Calculated properties

Within DFT (PBEsol), a neutral C vacancy defect (site 4 of 7) in Hf3Nb3TiC7 [Cm] (42-atom cell, from the pure elements) is found to have a formation energy of 0.6 eV. Within PBEsol+D3, a neutral Hg-on-Te antisite defect (site 1 of 6) in Cd5HgTe6 [P1] (24-atom cell, from the pure elements) (remark: doubtful: it includes the strain energy of another functional's geometry) is found to have a formation energy of 3.0 eV. A neutral Cu interstitial defect in MnIn2SnO6 [R-3] (30-atom cell, from the pure elements) was studied in vdW-DF (remark: not the ground state; doubtful: it includes the strain energy of another functional's geometry), where its formation energy equals 2.7 eV. Within r2SCAN meta-GGA, a neutral Fe-on-Rh antisite defect (site 2 of 5) in CrFeRh14 [P4/mmm] (32-atom cell, from the pure elements) is found to have a formation energy of -0.4 eV. Within PET-OMAD-S (machine-learned potential), the neutral Mn self-interstitial in Mn [P63/mmc] (36-atom cell, from the pure elements) (remark: doubtful: the cell, or its vacuum, may be too small for this result) is found to have a formation energy of 4.1 eV. Within vdW-DF-C09, a neutral Pd vacancy (site 2 of 2) in Pd4GeSe8 [R-3m] (26-atom cell, from the pure elements) (remark: doubtful: it includes the strain energy of another functional's geometry) is found to have a formation energy of 2.5 eV. Within r2SCAN meta-GGA, a neutral Nb vacancy defect (site 3 of 5) in Nb12InSb3 [Pmmm] (32-atom cell, from the pure elements) is found to have a formation energy of 2.2 eV. Within r2SCAN meta-GGA, a neutral Ru-on-Yb antisite defect in YbRu2P2 [I4/mmm] (25-atom cell, from the pure elements) (remark: doubtful) is found to have a formation energy of 4.1 eV.